Computed values

## t-Hf₀.₅Zr₀.₅O₂ (101) slab in vacuum (P42/nmc, 5 cation layers), indices based on a 3.6 × 3.6 × 5.2 Å unit cell, layered Hf/Zr ordering, 3 adsorbed H₂O per face, 45 Å² surface cell
r2SCAN on r2SCAN+rVV10 geometries results
remark: not checked against measurements; it may have no barrier to the lower form; only metastable
relative energy (references: bulk monoclinic P21/c and free H₂O, 0 K): 98.3 meV per cation

## antipolar Pbca HfO₂ (010) slab in vacuum (6 cation layers), Miller indices referred to a 10.0 × 5.2 × 5.0 Å cell, 5 H₂O adsorbed per 50 Å² surface cell on each side
r2SCAN+rVV10 results
remark: not checked against measurements
relative energy (references: bulk monoclinic P21/c and free H₂O, 0 K): -50.4 meV per cation
E_rel of the parent crystal (reference: bulk monoclinic P21/c): 24.0 meV per cation

## t-ZrO₂ (110) slab in vacuum (P42/nmc, 6 cation layers), Miller indices referred to a 3.6 × 3.6 × 5.2 Å cell, 3 H₂O adsorbed per 26 Å² surface cell on each side
one-shot HSE06 on r2SCAN+rVV10 orbitals and geometries results
remark: not checked against measurements
relative energy (references: bulk monoclinic P21/c and free H₂O, 0 K): -3.7 meV per cation
E_rel of the parent crystal (reference: bulk monoclinic P21/c): 96.6 meV per cation